First-principles data

MgCd3Pb2O8 (R-3m), on the lattice of MgCd3Sn2O8 / HSE06 hybrid DFT / calculated minimum direct energy gap: 1.053 eV
Zn3HgS3Se (No. 156) / r2SCAN meta-GGA / calculated minimum direct energy gap: 1.258 eV
zinc-blende MgSe, pressurized to 1.5 GPa / r2SCANh / calculated minimum direct energy gap: 4.018 eV; vs experiment: MgSe (zinc blende, F-43m) at ambient pressure: band gap = 4.05 eV (300 K)
NaLa2TaO6 (P21/c), +3% uniaxial strain along [100], other dimensions held / HISS / calculated minimum direct energy gap: 6.655 eV
orthorhombic SiS2 / DFT-LDA / calculated minimum direct energy gap: 2.900 eV
Al5AsSb4 (No. 160) / DFT (PBEsol) / calculated minimum direct energy gap: 0.419 eV
NaBa4CuC2O10 (I-42m), at 6 GPa / DD-RSH-CAM / calculated minimum direct energy gap: 5.885 eV
monoclinic BiBaO3 (No. 12), ε_biax = +1% in the (001) plane / HSE12s / calculated minimum direct energy gap: 2.221 eV / strain energy E_s: 1.979 meV atom⁻¹ / ⟨σ_∥⟩ (tension positive): 1.926 GPa